r2SCAN+rVV10 predicts that a Ta atom (bonded to 5 N) of intact adsorbed Ta(NMe2)5 on bare C54-TiSi2(001) (coverage 0.64 per nm²) (remark: the thin slab distorts; the surface is metastable, as it has a lower form; at best metastable, as a reacted form is lower) has a d_min(Ta–N) of 1.98 Å, a maximum Ta–N bond length of 2.06 Å and a height h above the top non-H atom of the adsorbate-free slab of 4.2 Å.